Computed values

[rev-vdW-DF2] Ir(C2H5)F5 on Al/Ir-terminated IrAl(110) (remark: this method missed its lab check): reaction energy to form it from solid iridium and gaseous CH4, HF and H2 = 2.53 eV
[HSE06-D3(BJ)//r2SCAN+rVV10 with a ωB97M-V cluster correction] α-cristobalite SiO2(101) slab terminated by 4.9 single Si–OH groups per nm² of surface, etch step (*O)3Si(CF3) + HF(g) + H2O(g) → (*O)2SiF(CF3) + *OH + H2O(g) (HF breaking the Si-O back bond, with H2O as the proton's relay), 1.63 nm² slab model (remark: r2SCAN+rVV10 missed its lab check on barriers; a lower path may exist; the saddle may be that of another motion): ΔE‡ relative to the adsorbed reactants = 1.57 eV, E_TS (relative to separated reactants) = 0.32 eV